At the PBEsol+D3(BJ) level, Mg1 O2 Zn1 (space group Pmc2_1) shows a theoretical E_g of 2.03 eV. When Mg0.5Zn0.5O (alloy) is measured, the band gap is 4.5 eV (film, metastable solid solution).
According to BLYP, Si_Ti^{0} in Si1 Ti1 (space group Cmmm) (32 atoms/cell) has a DOS near E_F (about ±0.4 eV) of 0.612 states/eV per atom.